Calculated properties

compound & symmetry & method & remark & result \\
\hline
Cr3 Ni12 Zn1 & #123 & DFT-PBEsol & - & elastic constant C13 177.4 GPa; elastic constant C33 311.2 GPa; elastic constant C44 151.3 GPa; maximum spin magnetic moment on a single atom 2.054 μB; ν_H 0.288 \\
In3 N5 Sc2 & #160 & DFT-PBEsol & - & elastic constant C13 88.74 GPa; elastic constant C33 230.2 GPa; elastic constant C44 37.23 GPa; ν_H 0.349; polycrystalline longitudinal sound velocity 6.026 km/s; aggregate shear-wave velocity V_S 2.903 km/s \\
Be1 S2 Se2 Zn3 & #160 & DFT-PBEsol & - & elastic constant C13 42.98 GPa; elastic constant C33 146.0 GPa; elastic constant C44 30.89 GPa; ν_H 0.294; polycrystalline longitudinal sound velocity 5.170 km/s; aggregate shear-wave velocity V_S 2.790 km/s \\
Ge2 Mn1 Pt7 & #139 & DFT-PBEsol & - & elastic constant C13 192.5 GPa; elastic constant C33 235.6 GPa; elastic constant C44 75.35 GPa; maximum spin magnetic moment on a single atom 3.842 μB; ν_H 0.369; polycrystalline longitudinal sound velocity 4.245 km/s \\
Cr2 Rh3 Zn1 & #123 & DFT-PBEsol & - & elastic constant C13 204.7 GPa; elastic constant C33 249.3 GPa; elastic constant C44 127.2 GPa; maximum spin magnetic moment on a single atom 2.228 μB; ν_H 0.388 \\
Pt2 Sc1 Zn1 & #119 & DFT-PBEsol & - & elastic constant C13 134.2 GPa; elastic constant C33 248.1 GPa; elastic constant C44 68.36 GPa; ν_H 0.357; polycrystalline longitudinal sound velocity 4.299 km/s; aggregate shear-wave velocity V_S 2.025 km/s \\
K1 Li2 Lu1 Sb2 & #164 & DFT-PBEsol & - & elastic constant C13 15.45 GPa; elastic constant C33 34.54 GPa; elastic constant C44 16.78 GPa; ν_H 0.194; polycrystalline longitudinal sound velocity 3.352 km/s; aggregate shear-wave velocity V_S 2.066 km/s \\
MnCuIn2 & P4/mmm & DFT-HSE06 & doubtful: it relaxed to a cell whose proportions differ from the given one's by over 8% & elastic constant C13 44.87 GPa; elastic constant C33 74.30 GPa; elastic constant C44 4.52 GPa; maximum spin magnetic moment on a single atom 4.395 μB; ΔE_mix vs. P4/mmm MnIn and P4/mmm CuIn 3.827 meV per atom; ν_H 0.401 \\
Mn1 Sb2 Sc3 Zr3 & #189 & DFT-PBEsol & doubtful: it relaxed to a cell whose proportions differ from the given one's by over 8% & elastic constant C13 63.99 GPa; elastic constant C33 96.25 GPa; elastic constant C44 58.49 GPa; maximum spin magnetic moment on a single atom 0.764 μB; ν_H 0.319 \\
Bi1 Si1 Te3 & #162 & rVV10 & - & elastic constant C13 13.74 GPa; elastic constant C33 29.23 GPa; elastic constant C44 9.57 GPa; ν_H 0.290 \\
Fe4 Ni4 Pt5 & #87 & DFT-PBEsol & - & elastic constant C13 190.3 GPa; elastic constant C33 288.5 GPa; elastic constant C44 119.0 GPa; maximum spin magnetic moment on a single atom 2.899 μB; ν_H 0.334; polycrystalline longitudinal sound velocity 4.843 km/s \\
Al1 P1 Se3 & #146 & rVV10 & - & elastic constant C13 8.96 GPa; elastic constant C33 34.68 GPa; elastic constant C44 5.83 GPa; ν_H 0.372 \\
YMnC2 & P63/mmc & DFT-PBEsol & - & elastic constant C13 113.8 GPa; elastic constant C33 372.3 GPa; elastic constant C44 144.9 GPa; maximum spin magnetic moment on a single atom 1.639 μB; ν_H 0.210; polycrystalline longitudinal sound velocity 7.248 km/s \\
CoPd4Ni3 & P3m1 & DFT-r2SCAN & - & elastic constant C13 125.0 GPa; elastic constant C33 304.8 GPa; elastic constant C44 46.89 GPa; maximum spin magnetic moment on a single atom 2.149 μB; ν_H 0.349; polycrystalline longitudinal sound velocity 5.058 km/s \\
Ge1 Mn2 Rh3 & #164 & DFT-r2SCAN & - & elastic constant C13 120.0 GPa; elastic constant C33 345.5 GPa; elastic constant C44 89.47 GPa; maximum spin magnetic moment on a single atom 3.948 μB; ν_H 0.289; polycrystalline longitudinal sound velocity 5.734 km/s \\
Cd1 Na2 O4 Ti1 & #82 & DFT-PBEsol & - & elastic constant C13 58.67 GPa; elastic constant C33 72.69 GPa; elastic constant C44 33.46 GPa; ν_H 0.353; polycrystalline longitudinal sound velocity 4.978 km/s; aggregate shear-wave velocity V_S 2.375 km/s \\
Ag1 Cl6 Co1 Rb2 & #164 & DFT-PBEsol & - & elastic constant C13 1.99 GPa; elastic constant C33 31.52 GPa; elastic constant C44 2.19 GPa; ν_H 0.294 \\
Cl6 In1 Mg1 V1 & #149 & DFT-PBEsol & - & elastic constant C13 13.13 GPa; elastic constant C33 16.55 GPa; elastic constant C44 9.48 GPa; ν_H 0.290; polycrystalline longitudinal sound velocity 3.325 km/s; aggregate shear-wave velocity V_S 1.808 km/s \\
Co4 Ir3 Pt1 & #99 & DFT-PBEsol & - & elastic constant C13 220.1 GPa; elastic constant C33 374.9 GPa; elastic constant C44 189.5 GPa; maximum spin magnetic moment on a single atom 1.726 μB; ν_H 0.276; polycrystalline longitudinal sound velocity 5.397 km/s \\
C4 Ge3 Si7 & #146 & DFT-PBEsol & - & elastic constant C13 51.64 GPa; elastic constant C33 316.5 GPa; elastic constant C44 90.93 GPa; ν_H 0.200; theoretical Vickers hardness (H_v, empirical model) 15.34 GPa \\
Al1 C2 Cr1 Ti4 & #187 & DFT-r2SCAN & - & elastic constant C13 46.30 GPa; elastic constant C33 229.1 GPa; elastic constant C44 81.85 GPa; maximum spin magnetic moment on a single atom 3.135 μB; ν_H 0.183; polycrystalline longitudinal sound velocity 7.579 km/s \\
Cl6 Cu2 Sn1 & #146 & rVV10 & - & elastic constant C13 9.16 GPa; elastic constant C33 30.32 GPa; elastic constant C44 4.93 GPa; ν_H 0.322 \\
Nb2FeGa3 & P63/mmc & DFT-PBEsol & - & elastic constant C13 119.0 GPa; elastic constant C33 288.8 GPa; elastic constant C44 117.0 GPa; maximum spin magnetic moment on a single atom 0.942 μB; ν_H 0.266; polycrystalline longitudinal sound velocity 5.944 km/s \\
HfPtNiZn & I-4m2 & DFT-PBEsol & - & elastic constant C13 168.8 GPa; elastic constant C33 269.9 GPa; elastic constant C44 79.35 GPa; ν_H 0.382 \\